Simulation summary

RPBE on rescaled r2SCAN geometries predicts that a freestanding 1.17 nm thick membrane with (010) surface orientation, made of orthorhombic NiSi (Pnma) (7 atomic layers, with 3.5 Cl atoms/nm² adsorbed in an ordered layer on the top face, 300 K, current along [100]) (remark: not checked against measurements) has a ballistic conductance per unit width for a Fermi level shift of -0.2 eV of 7.07 G₀/nm, a ballistic conductance per unit width for a Fermi level shift of -0.1 eV of 7.44 G₀/nm, a ballistic conductance per unit width for a Fermi level shift of +0.1 eV of 8.72 G₀/nm and a ballistic conductance per unit width for a Fermi level shift of +0.2 eV of 8.29 G₀/nm. RPBE on r2SCAN+rVV10 geometries predicts that a capacitor at V = 0 (film: wurtzite Al0.67Sc0.33N (0001), both electrodes: TiN (111) with Ti termination) (8 cation planes thick, ordered alloy with zigzag chains of the rarer cation, rock-salt TiN strained to fit the film, abrupt single-domain model, with Al in place of all the outermost cations at its top interface, polarized toward the top interface) (remark: not checked against measurements; the electrode is strained by up to 5.6%) has an out-of-plane electric field E_film (negative if opposed to the polarization P) of 5.8 MV/cm. GGA-PBEsol gives the band of the Si-N stretch of NH bonded to Hf and Si (one mode per cell) at the reacting site after the step N-H* + Hf(NEtMe)4 → N-Hf(NEtMe)3* + HNEtMe on α-cristobalite SiO2(101) with 4.9 NH2 per nm² (1.6 nm² cell) (remark: such values missed their lab check in r2SCAN+rVV10; one of several forms of this termination; the product may have lower forms) a harmonic vibrational wavenumber ν̃ of 911 cm^-1. RPBE//rev-vdW-DF2 predicts that H2_ad → 2 H_ad on Mo(321) with a preadsorbed I layer of 6.3 atoms nm⁻² (1.11 nm² cell) (remark: getting through the layer probably has a higher barrier; the saddle is mainly another motion than the bond's breaking) has a reverse activation energy relative to the separately adsorbed products of 1.16 eV and a transition-state energy relative to the gas-phase reactant of 0.25 eV. r2SCAN on r2SCAN+rVV10 geometries gives the reaction Si-O + HBr → Si-Br + H-O of one molecule with one Si-O bond in amorphous phase of Si4O5N2 (at one 1.66 Å bond picked as typical, with the attacked Si bonded to 3 O and 1 N, and the leaving O to 2 Si at an angle of 93° to the bond) (remark: the same calculation in r2SCAN+rVV10 missed its lab check on reaction energies; a learned potential made the glass; the attacked bond doesn't fully break) an energy of the product minus that of the free molecule plus the empty glass of 1.66 eV. HSE predicts that Zn substituting for Hf near the a-HfO2/a-InGa3Zn2O8 interface (1.3 Å into the amorphous HfO2 from interface 2, at a site bonded to 6 O) (remark: one site in one model; a metastable level; involves a charge at which the stack's own anions bond to each other; not converged with the cell's size; a broken-symmetry spin state; this method missed its lab check; includes rebonding) has a mass-weighted displacement ΔQ between charge states +2 and +1 of 11.2 amu^½ Å. r2SCAN+rVV10 predicts that a shorted capacitor of polar (Pca21) Hf0.5Zr0.5O2 (001) between Si-ended CoSi2(001) electrodes (8 cation planes thick, ordered alloy, fluorite-type CoSi2 strained to fit the film, abrupt single-domain model, polarization counted from cubic fluorite, with 1/2 O removed for each outermost cation at its top interface, polarized toward the top interface, at the interface that the polarization points away from) (remark: not checked against measurements; the electrode is strained by up to 5.1%) has an area-normalised count of contacts from film hafnium to electrode silicon of 11.4 per nm², a shortest Hf(film)–Si(electrode) distance of 3.20 Å and a mean separation of film Hf and electrode Si atoms in contact across the interface of 3.32 Å. r²SCAN gives a pair made of a Be-on-B substitution and a C-on-B substitution in c-BN (charge 0, Cs symmetry) a ⟨d(C–N)⟩ over 4 N neighbors of the defect C of 1.502 Å, a ⟨d(Be–N)⟩ over 4 N neighbors of the defect Be of 1.650 Å and a total spin magnetic moment of 0 Bohr magnetons.